Crystal	Symmetry	Case	Method	Remark	Result
Pd$_4$Bi$_3$	I4/mmm	neutral carbon at an interstitial site, 35-atom cell, Pd-rich	r2SCAN	doubtful	formation energy E$_f$ 3.98 eV
(001) Sb$_4$Se$_3$Te$_3$ surface	Immm	10.8 Å film	r2SCAN	-	⟨d$_{NN}$⟩ 2.901 angstrom; film thickness t from the outermost nuclear positions 8.690 angstrom; smallest interatomic separation 2.792 angstrom
Pt$_2$Cu$_5$Ge	Pbam	palladium substitutional on platinum, 1 in 8	r2SCAN+SOC	-	electronic density of states near the Fermi level (within about 0.4 eV) 0.314 states/eV per atom
AuAlSe2	C2/m	-	r2SCAN+SOC	-	volume per atom 22.9 Å^3/atom
ZrTiVN$_3$	P3m1	carbon substitutional on nitrogen (next to 3 V and 3 Zr), 8.33% C	LAK	doubtful: the cells may differ in a second way, such as a distortion that only some of them made, so their differences needn't come from the stated change	electronic density of states near the Fermi level (within about 0.4 eV) 0.470 states/eV per atom
(11-20) AgAl$_6$ surface	R-3m	7.2 Å film	r2SCAN	-	work function φ 4.08 eV
ScZr$_4$N$_5$	I4/m	-	PET-MAD-S 1.6 (machine-learned potential)	-	volume per atom 12.0 Å^3/atom
InScAl$_2$O$_6$	Cm	-	mBJ	-	hole conductivity effective mass (directional harmonic mean) 3.986 m₀
ScFe$_4$Ga	F-43m	neutral scandium vacancy, 24-atom cell, from the pure elements	MACE-MPA-0 (machine-learned potential)	-	formation energy E$_f$ 3.70 eV
La$_4$SiAs$_2$Se	P2/m	bismuth substitutional on silicon, 1 in 4	PBEsol	-	substitution energy E$_{sub}$ -0.90 eV
Ba$_3$SrO$_4$	Amm2	-	HSE06	-	computed E$_g$ 3.02 eV
CoCuSn2	P-6m2	neutral Sn vacancy (next to 6 Co), 32-atom cell	r2SCAN	-	mean outward displacement of first-shell atoms from the defect site -0.026 angstrom; maximum host-atom displacement Δr$_{max}$ 0.066 angstrom